First-principles data

crystal; case; theory; remark; Arrhenius desorption activation energy of the intact molecule at 250 °C [eV]; log10 k_des (k_des in s⁻¹) for desorption of the intact molecule at 150 °C; log10 k_des (k_des in s⁻¹) for desorption of the intact molecule at 250 °C; log10 k_des (k_des in s⁻¹) for desorption of the intact molecule at 350 °C
amorphous Al₂O₃ with 7.2×10¹⁴ OH/cm²; "bis(ethylcyclopentadienyl)ruthenium adsorbed on a full inhibitor layer of butylphosphonic acid (bound by BuPO3H2 + OH* → PC4H10O3* + H2O; 5.4 per nm²), less one molecule per cell,, lateral cell area: 1.11 nm²"; transition-state theory on optB88-vdW//r²SCAN+rVV10; "not checked against measurements; one patch of a glass that a learned potential made; the reference layer relaxed to a lower form; the slab has a lower form; with estimated vibrations"; 1.02; 6.1; 8.4; 10.0